Computed values

We ran DFT-PBEsol on Se substituting for I in I2O2Sr2Zn [C2/m] (substituted fraction x = 1/12) and found that its net spin magnetic moment per cell is 1 Bohr magnetons and its highest spin moment of any atom is 0.419 Bohr magnetons.
When a neutral vacancy on the Zn sublattice (site 3 of 3) in CdMg3O7Zn3 [R3m] (42 atoms per supercell) is calculated with DFT-PBEsol (remark: doubtful: the moment doesn't fit the electron count, so bands are partly filled on this k-mesh), the net spin magnetic moment per cell is 1.75 Bohr magnetons and the highest spin moment of any atom is 0.324 Bohr magnetons.
We ran DFT-r2SCAN on Al substituting for Ru in CaNi2RuO6 [R3] (1 in 4) and found that its net spin magnetic moment per cell is 19 Bohr magnetons and its highest spin moment of any atom is 1.701 Bohr magnetons.
We ran vdW-DF-cx on P substituting for O (next to 2 Al and 2 Mg) in calcium titanate-type Al2MgO4 (substituted fraction x = 1/40) and found that its net spin magnetic moment per cell is 1 Bohr magnetons and its highest spin moment of any atom is 0.345 Bohr magnetons.
We ran r²SCAN+rVV10 on neutral H at an interstitial site in ordered Cd0.4Zn0.6Te [Cm] (30 atoms per supercell) and found that its net spin magnetic moment per cell is 1 Bohr magnetons and its highest spin moment of any atom is 0.424 Bohr magnetons.
We ran vdW-DF2 on Ge substituting for Al in Cr5Al [Cmmm] (1 in 4) (remark: doubtful: the moment doesn't fit the electron count, so bands are partly filled on this k-mesh) and found that its net spin magnetic moment per cell is 10.54 Bohr magnetons and its highest spin moment of any atom is 1.810 Bohr magnetons.
When a neutral vacancy on the K sublattice in C4FeK2O4 [Fddd] (44 atoms per supercell) is calculated with DFT-PBEsol, the net spin magnetic moment per cell is 1 Bohr magnetons and the highest spin moment of any atom is 0.232 Bohr magnetons.
When a neutral Ca vacancy in CaFeOSe [Pnma] (32-atom cell) is calculated with DFT-r2SCAN, the net spin magnetic moment per cell is 0.000 Bohr magnetons and the highest spin moment of any atom is 3.526 Bohr magnetons.